HSE06@PBE gives an ultrathin sheet of ordered Mg0.5Cd0.5I0.5Cl1.5 an ionisation energy of 7.52 eV.
DFT (r2SCAN) gives an ultrathin sheet of GeBiSbTe4 (space group Cm) (N = 2 layers) (remark: doubtful) an ionisation energy of 5.34 eV.
HSE06@PBE gives the (001) surface of ordered Hf0.5Zr0.5O2 (space group P21) (10.5 Å thick film) an ionisation energy of 4.99 eV.
PBE+D3(BJ) gives a sheet of Ga2SeS (space group R3m) (3 layers) (remark: doubtful) an ionisation energy of 5.10 eV.